V$_{5}$B$_{4}$S$_{4}$ (Imm2, #44) by DFT (PBE) → volume per atom 11.5 Å³ per atom
BaIClF (I4/mmm, #139) by HSE06 hybrid DFT → calculated band gap E$_{g}$ 2.25 eV